tetragonal SnO2 (P42/mnm) with 6.25% of the Sn atoms replaced by Si (1.7×10²¹ cm⁻³), non-SOC calculation, ordered array of neutral impurities, host at its undoped r2SCAN lattice constants | HSE06 on r²SCAN geometries (remark: not checked against measurements) | host-band free-carrier density normalised to the dopant density: 0.00 | theoretical host bandgap before doping: 2.827 eV | theoretical bandgap from the top of the filled bands to the bottom of the empty bands in the doped cell, on the sampled k-mesh: 2.563 eV
a Si dangling bond (backed by three C) near the interface of Al2O3 on 4H-SiC(0001), 0.9 Å into the 4H-SiC from interface 1, the Si face, (0001), of 4H-SiC against Al2O3 | DFT-HSE06 (remark: one site in one model; this method failed its lab check) | ε(+1/0) − E_VBM, 4H-SiC: 1.65 eV | E_CBM − ε(+1/0) in 4H-SiC: 1.49 eV | +1/0 CTL referenced to the VBM of amorphous Al2O3: 3.25 eV | (+1/0) charge transition level below the CBM of amorphous Al2O3: 2.19 eV | ε(0/-1) − E_VBM, 4H-SiC: 2.55 eV | E_CBM − ε(0/-1) in 4H-SiC: 0.59 eV
gaseous SiF3(StBu)⁻, doublet, in loosely held pieces, anion of: (tert-butanethiolato)trifluorosilane | ωB97X-D3(BJ) | vibrational zero-point energy: 3.506 eV
β-Si3N4(0001) with 6.0 NH2 and 6.0 NH per nm², band of the skeletal bend at C bonded to Mo and O (mixed with the skeletal bend at Mo bonded to five C and N; the higher in wavenumber of 2 such; 2 modes per cell) at the reacting site after the step Mo(CO)6 → Mo(CO)5* + CO, 1.5 nm² cell | r²SCAN+rVV10 (remark: such values missed their lab check in r2SCAN+rVV10; the product may have lower forms) | intensity-weighted mean harmonic frequency: 547 cm-1 | harmonic band position after H → D exchange: 548 cm-1
Ge(001)-(2×1) with all other surface sites capped by H, reaction GeH3* → GeH* + H2(g) (elimination from an adsorbed fragment; the group's H leaves with one of its own H atoms) at the two atoms of one dimer (Ge-GeH3 and Ge-H), cell cross-section 2.56 nm² parallel to the surface | r²SCAN+rVV10 (remark: not checked against measurements; a higher saddle may lie on the way; the surface rearranged as it relaxed) | activation energy: 1.74 eV | reverse activation energy from the adsorbed products: 0.38 eV
Si-I, S–vacancy pair (V_{Si}–S_{Si}), charge +1, spin 1/2, about Cs symmetry, nucleus: Si with 3 Si at 2.36 to 2.48 Å, 3.66 Å from the atom with the most spin, mean of 2 alike | PBEsol on HSE06 geometries (remark: the isotropic part lacks core polarization) | isotropic HFCC of ²⁹Si: -41.9 MHz | A_dip(²⁹Si) (A∥ = A_iso + 2A_dip): -2.63 MHz
rutile phase of TiO2, P42/mnm film in (110) orientation, epitaxial strain η = 0%, ideal rutile axes labeled so that a ≤ b | PBEsol on r²SCAN+rVV10 geometries (remark: not checked against measurements) | mean Ti Born charge Z* parallel to a: 6.29 e | site-averaged b-axis Born effective charge of titanium: 6.29 e | Born effective charge along c averaged over all Ti ions: 7.65 e | mean O Born charge Z* parallel to a: -3.14 e | site-averaged b-axis Born effective charge of oxygen: -3.14 e | Born effective charge along c averaged over all O ions: -3.83 e
hydrogenated amorphous silicon carbonitride (a-SiCN:H, 21 at.% H, Si46N32C26H28 cell), one H2O molecule, at rest in the lowest-energy site of one cell, centered 2.06 Å from the nearest atom of the pristine glass, shortest contact H–N 1.80 Å | r²SCAN+rVV10 (remark: the glass is a bond-switching model; for the intact gas, which may also react with the glass) | harmonic vibrational frequency of the guest's 7th highest mode with the glass atoms frozen: 190 cm-1 | harmonic vibrational frequency of the guest's 8th highest mode with the glass atoms frozen: 150 cm-1 | harmonic vibrational frequency of the guest's 9th highest mode with the glass atoms frozen: 110 cm-1
bare W(110), ordered monolayer of the phosphonic acid C18H39O3P (R-PO(OH)2 → RPO3* + H2, R = octadecyl), 4.04 molecules per nm², 2 per cell | optB88-vdW on rev-vdW-DF2 geometries (remark: not checked against measurements) | average reaction energy per adsorbate (uncoated surface and gas as reference, negative = favourable): -5.55 eV
breaking of the Si–N bond by two molecules of aqueous HF in a Si(OH)3-N(SiH3)2 cluster representing silicon nitride, 3 extra explicit H2O, [preassociated etchant] = 1 M, associative mechanism | r²SCAN-D4/SMD//B3LYP-D4 (remark: this method missed its lab check; ωB97M-V's Si-N barriers are far below those from measured etch rates) | maximum Gibbs energy rise from the reactants or any minimum to a later transition state at 25 °C: 61.3 kJ mol⁻¹ | log10(k_Eyring/s⁻¹) per bond at 25 °C with 1 mol/L pre-associated etchant: 2.1
methylated amorphous SiO2 with 2.8 × 10¹⁴ Si-CH3/cm² and 1.4 × 10¹⁴ OH/cm² (SiOCH model), reaction O-H* + Si(nPr)(OMe)3 → O-Si(nPr)(OMe)2* + MeOH (Si(nPr)(OMe)3 = trimethoxy(propyl)silane), cell footprint 1.45 nm² | r²SCAN+rVV10 (remark: this method missed its lab check on barriers; one patch of a glass that a learned potential made; the saddle covers only part of the step; the slab may have a lower form) | E_a from the adsorbed state: 1.19 eV | TS energy relative to separated reactants: 0.19 eV
Pd2Zn (space group Pnma, orthorhombic), r²SCAN geometry, b < a < c setting | DFT-PBEsol | average Fermi velocity: 6.67 ×10⁵ m/s
pristine am-InGaZnO4 surface, C atom (bonded to O, and to O and Ga of the surface) of intact adsorbed CO, adsorption density 0.86 nm⁻² | r²SCAN ΔSCF on r²SCAN+rVV10 geometries (remark: its lab check passed, but had no case like this; one small patch, and a learned potential made the glass; a bond of the surface opens) | binding energy E_b of the carbon 1s level with respect to the vacuum level of the surface without adsorbates (calibrated to one measured line): 292.93 eV
gas-phase dissociative electron attachment e⁻ + ZrCl3(OtBu) → ZrCl3⁻ + OtBu | r²SCAN-D4//ωB97X-D3(BJ) (remark: not checked against measurements; a ground state's spin is unsure) | thermodynamic threshold (T = 0 K): 3.73 eV
defect complex of an oxygen vacancy and an added nitrogen atom near the a-Al2O3/a-InGaZnO4 heterointerface, within non-crystalline InGaZnO4, 0.2 Å from interface no. 1 | HISS (remark: one site in one model; shallow levels aren't counted; includes a wider rearrangement of the stack) | lowest-formation-energy charge state with the Fermi level at the valence band edge of amorphous InGaZnO4: 4 e | q at E_F = E_CBM of amorphous InGaZnO4: -1 e
amorphous In-Ga-Zn oxide (In:Ga:Zn = 2:1:2), O atom (bonded to 2 In and 2 Zn at 1.97 to 2.29 Å), defect-free, quenched sample 4 | LAK on r²SCAN geometries (remark: such values missed their lab check; a learned potential made the glass) | ¹⁷O QCC (C_Q): 2.21 MHz
gaseous PdCp, name: (cyclopentadienyl)palladium | ωB97M-V//ωB97X-D3(BJ) | weight of C-centered 2p orbitals in the rearranged anion's excess-electron orbital: 46 % | weight of Pd-centered 4d orbitals in the rearranged anion's excess-electron orbital: 43 % | weight of Pd-centered 5s orbitals in the rearranged anion's excess-electron orbital: 7 % | share of the molecular orbital holding the rearranged anion's excess electron that falls outside the free atoms' occupied shells: 4 % | square root of the mean-square radius of the rearranged anion's excess-electron orbital: 2.0 Å
cerium-doped HfO2 in the polar Pca2_1 phase, Ce on 3.12% of cation sites, cell and ions relaxed to zero stress, single Hf31CeO64 SQS cell, single-domain state, 1 along the long axis, 3 along P measured from the fluorite phase | DFT-PBEsol (remark: not checked against measurements) | piezoelectric coefficient e33: -1.39 C/m2 | piezoelectric coefficient e31: -1.51 C/m2 | piezoelectric coefficient e32: -1.41 C/m2 | piezoelectric coefficient e15: -0.21 C/m2 | piezoelectric coefficient e24: 0.68 C/m2
surface-hydroxylated m-HfO2(-111) (2.3 OH_t and 2.3 OH_br per nm²), O atom (bonded to Mo) of intact adsorbed MoOCl4, adsorption density 0.76 nm⁻² | r²SCAN ΔSCF on r²SCAN+rVV10 geometries (remark: not checked against measurements; partly dissociated, with a bond stretched by over 18%; a bond of the surface opens) | O 1s initial-state shift vs. Mo-bound O in MoOCl4(g): -0.97 eV
reaction 3 [Al(N(CH3)2)3]2(g) + Ru(CO)4(g) → RuAl6(s) + 9 HN(CH3)2(g) + 9 CH3NCH2(g) + 4 CO(g) | optB88-vdW//rev-vdW-DF2 (remark: this method missed its lab check, putting depositions too far uphill) | ΔE_elec of reaction: 22.30 eV | Δ_rG at 200 °C, p_i = 1 bar for every gas: 6.83 eV | Δ_rG at 300 °C, p_i = 1 bar for every gas: 3.87 eV | Δ_rG at 400 °C, p_i = 1 bar for every gas: 0.94 eV
unsupported 5-cation-layer (111) slab cleaved from ferroelectric o-Hf0.5Zr0.5O2 (Pca21), polar axis c, Hf and Zr in alternate planes, with 1 × (O²⁻ added on the positive face and O²⁻ taken off on the negative face) per 45 Å² cell | r²SCAN on r²SCAN+rVV10 geometries (remark: not checked against measurements; includes the effect of the field from its faces' net charge; it may have no barrier to the lower form; only metastable) | slab energy in excess of the bulk crystal divided by the total area of both surfaces: 1.646 J m-2 | energy above the bulk monoclinic (P21/c) polymorph: 521.0 meV per cation | reaction energy ΔE_r for placing charges on the bare slab's two surfaces (per pair, exothermic if negative): 1.317 eV
O at the coincidence interface of Ru(0001) with O-terminated α-quartz SiO2(0001), areal solute density 1/0.82 nm⁻², commensurate 13:4 surface cells, θ = 13.9°, ε(SiO2) = -0.9%, -0.9% | DFT-r2SCAN (remark: not checked against measurements; an idealized interface, with no sites tried inside the SiO2) | minimum segregation energy over all sites, relative to an interstitial site in bulk Ru (negative if bound): -3.42 eV
neutral Nb atom interacting with a neutral Ag atom in vacuum, lowest state found, referenced to the free atoms | scalar-relativistic CCSD(T) (remark: not checked against measurements) | interatomic potential energy U(r) at r = 1.6 Å: 14.28 eV | interatomic potential energy U(r) at r = 1.8 Å: 5.463 eV | interatomic potential energy U(r) at r = 2 Å: 1.377 eV | interatomic potential energy U(r) at r = 2.2 Å: -0.501 eV | interatomic potential energy U(r) at r = 2.4 Å: -1.319 eV
4H-SiC, Ti atom occupying a Si lattice site (Ti_{Si}), 4H polytype, charge -1, spin 1/2, on the quasi-cubic site of Si, about C1 symmetry, nucleus: Si with 4 C at 1.84 to 1.90 Å, 3.18 Å from the atom with the most spin, the higher in isotropic coupling's size of 2 such | DD-PBE0 on HSE06 geometries (remark: not fully relaxed; sensitive to the k-mesh; rough, as it's sensitive to the k-mesh; the isotropic part lacks core polarization) | isotropic HFCC of ²⁹Si: -42.6 MHz | A_dip(²⁹Si) (A∥ = A_iso + 2A_dip): -1.52 MHz
clean Cu(111) surface, inhibitor layer of (dimethylamino)trimethylsilane (bound by SiMe3(NMe2) → SiC5H14N* + ½ H2), cell footprint 1.48 nm² | r²SCAN+rVV10 (remark: this method missed its lab check on layers' densities and losses; this layer may not form) | mean reaction energy of the molecules added between 0 and 0.7 per nm²: -0.10 eV | mean reaction energy of the molecules added between 0.7 and 1.3 per nm²: -0.02 eV | mean reaction energy of the molecules added between 1.3 and 2 per nm²: 0.01 eV
gaseous WFCl⁻, quartet, anion of: chlorofluorotungsten | PBE0-D3(BJ)//ωB97X-D3(BJ) (remark: a ground state's spin is unsure) | E(sextet) − E(quartet): 0.07 eV
HfNi4P2 (space group P42/mnm, tetragonal), r2SCAN-optimized geometry | PBEsol + Boltzmann transport with a constant mean free path (remark: the same calculation in r2SCAN missed its lab check) | effective carrier density derived from the magnitude of the averaged Hall coefficient at 295 K: 10.3 ×10²² cm⁻³ | carrier Hall mobility normalised to a mean free path of 1 nm at 295 K: 0.507 cm²/Vs
surface reaction CH3O* → CH3* + O* on the Si-terminated PtSi(011) surface (axes b < a < c) | RPBE//rev-vdW-DF2 (remark: not checked against measurements; the surface itself rearranges) | reaction energy E_rxn, non-interacting separate adsorbates: -0.51 eV
clean Ru(0001) surface, reaction iPrOH → C3H7O* + H* (by C-H scission; iPrOH = isopropanol), cell footprint 1.01 nm² | RPBE//r²SCAN+rVV10 (remark: r2SCAN+rVV10 missed its lab check on barriers) | E_a from the adsorbed state: 0.89 eV | TS energy relative to separated reactants: 0.92 eV
NiAl(110) bearing 1.1 Cl per nm² on the terrace, etch step *Ni + *Cl → NiCl(g) (the Ni is an adatom, and takes Cl from the terrace), simulation cell with a 0.92 nm² cross-section parallel to the surface | RPBE//r²SCAN+rVV10 (remark: not checked against measurements; another form of the site takes a further ligand with no barrier) | activation energy: -0.05 eV | reverse activation energy from the adsorbed products: 0.52 eV
polar orthorhombic (Pca21) Hf0.5Zr0.5O2 with Sc on 6.25% of the cation sites and compensating vacancies on 1.56% of the O sites, (111) film at -3% biaxial strain, one quasi-random Hf15Zr15Sc2O63 cell | DFT-PBEsol (remark: not checked against measurements) | mean static relative permittivity at constant strain: 23.1 | static dielectric constant normal to the film at fixed strain: 24.2 | tr(ε_∞)/3: 5.30 | clamped static relative permittivity along a (long axis): 19.7 | clamped static relative permittivity along b: 23.8 | ε_cc(0) at fixed strain, c being the polar axis: 25.7
CHCHO adsorbed on Rh(211) | rev-vdW-DF2 (remark: this method missed its lab check) | E_form (ref. CH4(g), H2O(g), H2(g)): 1.97 eV